Computed values

Q: What does RS-DDH give for Bi substituting for Se (BiSe) (site 1 of 2) in Zn₅CdS₄Se₂ in No. 6 (1 of 4 replaced)?
A: The calculated largest eigenvalue gap in the neighborhood of the Fermi level is 0.443 eV and the calculated gap between the highest occupied and lowest unoccupied levels is 0.000 eV.

Q: What does vdW-DF-cx give for Si substituting for As (SiAs) in In₃AsS₃ in No. 1 (1 of 4 replaced)?
A: The calculated largest eigenvalue gap in the neighborhood of the Fermi level is 0.319 eV and the calculated gap between the highest occupied and lowest unoccupied levels is 0.000 eV.

Q: What does PBEsol0 give for NiSc₇Br₁₂ in No. 148 (remark: doubtful)?
A: The calculated largest eigenvalue gap in the neighborhood of the Fermi level is 1.802 eV.

Q: What does DD-r2SCANH give for Y2C3N6 in C2/m?
A: The calculated largest eigenvalue gap in the neighborhood of the Fermi level is 4.384 eV and the calculated gap between the highest occupied and lowest unoccupied levels is 4.384 eV.

Q: What does DFT-PBEsol give for Ba substituting for Sr (BaSr) (site 2 of 2) in Bi₂Sr₃S₄Te₂ in No. 166 (1 of 9 replaced)?
A: The calculated largest eigenvalue gap in the neighborhood of the Fermi level is 0.935 eV and the calculated gap between the highest occupied and lowest unoccupied levels is 0.935 eV.

Task: estimate the GAM result for B substituting for N (site 2 of 2) in AgC4N3 in Ima2 (16.7% B).
Answer: calculated largest eigenvalue gap in the neighborhood of the Fermi level 1.981 eV and calculated gap between the highest occupied and lowest unoccupied levels 1.092 eV

Task: estimate the hybrid DFT (HSE06) result for Zn substituting for Ga (ZnGa) (site 2 of 2) in Ga₂In₂S₃Se₃ in No. 146 (doped with 12.5% zinc).
Answer: calculated largest eigenvalue gap in the neighborhood of the Fermi level 0.389 eV and calculated gap between the highest occupied and lowest unoccupied levels 0.000 eV

Task: estimate the AM05 result for S substituting for Se (SSe) (site 6 of 6) in Cd₅Mg₃Se₈ in No. 6 (1 of 16 replaced).
Answer: calculated largest eigenvalue gap in the neighborhood of the Fermi level 1.362 eV and calculated gap between the highest occupied and lowest unoccupied levels 1.362 eV

Task: estimate the DFT-PBEsol result for a neutral As monovacancy (VAs) (site 4 of 5) in B₆As₅Sb in No. 6 (calculated in a cell of 48 atoms).
Answer: calculated largest eigenvalue gap in the neighborhood of the Fermi level 0.450 eV and calculated gap between the highest occupied and lowest unoccupied levels 0.000 eV

Task: estimate the HISS result for Zn₇CdO₈ in No. 156.
Answer: calculated largest eigenvalue gap in the neighborhood of the Fermi level 2.406 eV and calculated gap between the highest occupied and lowest unoccupied levels 2.406 eV

Q: What does HISS give for Al₅InP₃Sb₃ in No. 156?
A: The calculated largest eigenvalue gap in the neighborhood of the Fermi level is 0.590 eV and the calculated gap between the highest occupied and lowest unoccupied levels is 0.590 eV.

As measured, AgGaO2 (Pna21) has a band gap of 2.1 eV (β).
Task: estimate the DFT-PBEsol result for β-silver gallate.
Answer: calculated largest eigenvalue gap in the neighborhood of the Fermi level 0.231 eV and calculated gap between the highest occupied and lowest unoccupied levels 0.231 eV